DFT results

crystal	symmetry	theory	remark	result
monoclinic Cs2NaLiZn2O4	Cm, no. 8	r2SCAN+rVV10	-	mean atomic volume 16 Å^3/atom
W2Nb2S4TeSe3	Pm	LAK	doubtful: it includes the strain energy of another functional's geometry	mixing energy relative to WNbS2Se2 and WNbS2Te2 in the R3m structure 1.863 meV/atom